Computed values

Au1 La2 P4 Pd3 (space group C222), P-site Te (Te(P)) (site 2 of 3), 1 in 12 / HSEsol / average DOS within approximately ±0.4 eV of the Fermi level 0.294 states/eV per atom
Pt2 Se3 Te1 (space group P2/m), Te-site As (As(Te)), 1 in 4 / rVV10 / average DOS within approximately ±0.4 eV of the Fermi level 0.297 states/eV per atom
Al1 Ge3 Pt4 Sr2 (space group P-4m2), neutral missing Ge atom (V(Ge)) (5-fold site), 30-atom cell / HSE06 / average DOS within approximately ±0.4 eV of the Fermi level 0.391 states/eV per atom
Ta4NbV3C8 (space group Pmm2), Ge substituting for C (site 4 of 6), 1 in 16 / HSE06 / average DOS within approximately ±0.4 eV of the Fermi level 0.273 states/eV per atom
Ge1 Pt2 (space group P31m), Pt-site Nb (Nb(Pt)) (11-fold site), 1 in 18 / HSE06 / average DOS within approximately ±0.4 eV of the Fermi level 0.253 states/eV per atom
Sr5 Tl3 (space group Fmmm) / GGA-PBEsol / average DOS within approximately ±0.4 eV of the Fermi level 1.117 states/eV per atom
In1 Ir2 Nb2 (space group P4/mbm) / r2SCAN+D3(BJ) / average DOS within approximately ±0.4 eV of the Fermi level 0.484 states/eV per atom
Cr2 Mn1 V1 (space group F-43m) / GGA-PBEsol / average DOS within approximately ±0.4 eV of the Fermi level 0.754 states/eV per atom / degree of spin polarisation around E_F -1.83 % / max. atomic spin moment m_s 0.128 μB
Pb3 Pd1 Sr1 (space group Fmm2) / r²SCAN / average DOS within approximately ±0.4 eV of the Fermi level 0.367 states/eV per atom
Ni6 Sc1 Ti1 (space group P4/mmm) / vdW-DF3-opt1 / average DOS within approximately ±0.4 eV of the Fermi level 0.800 states/eV per atom
La2 N2 Zn1 (space group I4/mmm), N-site P (P(N)), 1 in 10 / HSE06 / average DOS within approximately ±0.4 eV of the Fermi level 0.255 states/eV per atom
Al1 Cu1 Ti2 (space group Pmmm) / AM05 / average DOS within approximately ±0.4 eV of the Fermi level 0.926 states/eV per atom
Al2 C2 V3 W1 (space group P3m1), neutral vanadium-on-Al antisite defect (next to 6 Al, 3 V and 3 W), 32-atom cell / HSE06 / average DOS within approximately ±0.4 eV of the Fermi level 0.428 states/eV per atom
C2 N3 Nb3 Ta2 (space group P3m1), neutral missing Nb atom (V(Nb)) (site 2 of 3), 40-atom cell / HISS / average DOS within approximately ±0.4 eV of the Fermi level 0.302 states/eV per atom
Pd2 Zn7 Zr3 (space group C2/m) / GGA-PBEsol / average DOS within approximately ±0.4 eV of the Fermi level 0.830 states/eV per atom
Au3 Cu1 In2 Sn3 (space group P3m1), In-site Zn (Zn(In)) (4-fold site), 1 in 8 / HLE17 / average DOS within approximately ±0.4 eV of the Fermi level 0.366 states/eV per atom
Al3 Ge1 Pt4 Y2 (space group P-4m2), neutral missing Y atom (V(Y)), 30-atom cell / r²SCAN / average DOS within approximately ±0.4 eV of the Fermi level 0.440 states/eV per atom
Pt5Ge (space group C2/m) / r2SCAN+SOC / average DOS within approximately ±0.4 eV of the Fermi level 0.687 states/eV per atom
Ir2 Si1 (space group Fm-3m), Si-site Pb (Pb(Si)), 1 in 8 / LDA (VWN) / average DOS within approximately ±0.4 eV of the Fermi level 0.858 states/eV per atom
Hf2 N6 Ti3 V1 (space group Pm), neutral vanadium-on-Ti antisite defect (site 1 of 3), 24-atom cell / GGA-PBEsol (remark: doubtful: it relaxed to a cell whose proportions differ from the given one's by over 8%) / average DOS within approximately ±0.4 eV of the Fermi level 0.491 states/eV per atom / degree of spin polarisation around E_F 11.31 % / cell spin magnetic moment 2.17 μB / max. atomic spin moment m_s 0.819 μB
Ba1 Fe1 P2 Rh1 (space group I-4m2), neutral Fe-on-Rh antisite defect (Fe(Rh)), 25-atom cell / HSE06 / average DOS within approximately ±0.4 eV of the Fermi level 0.252 states/eV per atom
C1 Ge1 Hf6 Si2 Ta2 (space group C2) / HSE06 / average DOS within approximately ±0.4 eV of the Fermi level 0.313 states/eV per atom / ΔE_mix vs. Aem2 Hf3TaSiGe and Aem2 Hf3TaSiC 53.26 meV/atom
Co2 Mn3 Ni5 Pt2 (space group Pm), Pt-site Au (Au(Pt)) (next to 4 Co, 4 Mn, 2 Ni and 2 Pt), 1 in 4 / r²SCAN (remark: doubtful: the cell isn't fully relaxed) / average DOS within approximately ±0.4 eV of the Fermi level 0.604 states/eV per atom / degree of spin polarisation around E_F -43.91 % / cell spin magnetic moment 38.51 μB / max. atomic spin moment m_s 3.800 μB
Cu1 O4 Sn3, O-site As (As(O)) (next to 1 Cu) in a sheet, 12.5% As / r²SCAN / average DOS within approximately ±0.4 eV of the Fermi level 0.376 states/eV per atom
Al (space group I4/mmm), Sb substituting for Al, 1 in 36 / r2SCAN+SOC / average DOS within approximately ±0.4 eV of the Fermi level 0.364 states/eV per atom
Al1 Ni5 S1 Se1 (space group Cmcm) / r2SCAN+rVV10 / average DOS within approximately ±0.4 eV of the Fermi level 0.512 states/eV per atom / ΔE_mix vs. I4/mmm Ni5AlSe2 and I4/mmm Ni5AlS2 -0.831 meV/atom
L12 FePd3 (space group Pm-3m), Au substituting for Fe, 1 in 8 / HISS (remark: doubtful: the cells may be in different spin or electronic states, so their differences needn't come from the stated change) / average DOS within approximately ±0.4 eV of the Fermi level 0.295 states/eV per atom / degree of spin polarisation around E_F -20.00 % / cell spin magnetic moment 33.11 μB / max. atomic spin moment m_s 3.881 μB
Hf2 S4 Se2 Ta1 (space group P-1) / r²SCAN / average DOS within approximately ±0.4 eV of the Fermi level 0.289 states/eV per atom
Hf2 Ni1 Zr1 (space group P4/mmm), Hf-site Ta (Ta(Hf)), 1 in 16 / r²SCAN / average DOS within approximately ±0.4 eV of the Fermi level 0.917 states/eV per atom
Ag4CuIn (space group Cm), neutral H interstitial, 36-atom cell / r2SCAN+D3(BJ) / average DOS within approximately ±0.4 eV of the Fermi level 0.246 states/eV per atom
In2 Mg9 Sn1 (space group P4/mmm), Mg-site Cd (Cd(Mg)) (site 1 of 4), 1 in 36 / PBEsol+D3(BJ) / average DOS within approximately ±0.4 eV of the Fermi level 0.402 states/eV per atom
Y2Pt3ZnGa4 (space group P-4m2), neutral Y vacancy, 30-atom cell / GGA-PBEsol / average DOS within approximately ±0.4 eV of the Fermi level 0.505 states/eV per atom